{"formula": "an O vacancy with 2 N in place of 2 O beside it near the interface of orthorhombic Hf0.5Zr0.5O2(100) on amorphous SiO2", "case": "0.3 Å into the orthorhombic Hf0.5Zr0.5O2 from interface 1", "xc": "r2SCAN meta-GGA", "remark": "one site in one model; a metastable level in HSE06; a nearby site is lower; a lower state of another sort isn't counted; includes a wider rearrangement of the stack; the same calculation in HSE06 missed its lab check", "defect charge transition energy (+4/+3) above the valence band edge of orthorhombic Hf0.5Zr0.5O2 [eV]": 0.06}